## TiB2 on ZnO(0001)
r2SCAN meta-GGA results
interface energy: 0.12 J/m²

## Y5Ge3 on AlGaAs2(001)
r2SCAN meta-GGA results
interface energy: -0.78 J/m²

## LaZn on ZnO(0001)
r2SCAN meta-GGA results
interface energy: -2.93 J/m²

## ZrPd3/Ga2AsSb(001) interface
r2SCAN meta-GGA results
interface energy: 0.86 J/m²

## RhPb2 on AlN(0001)
r2SCAN meta-GGA results
interface energy: 2.06 J/m²

## Sn/GaAs(110) interface
r2SCAN meta-GGA results
interface energy: 0.55 J/m²

## PtSn on SiGe(110)
r2SCAN meta-GGA results
interface energy: 0.39 J/m²

## TiSi2 on Si(111), with segregated Ir
r2SCAN meta-GGA results
interface energy: 0.79 J/m²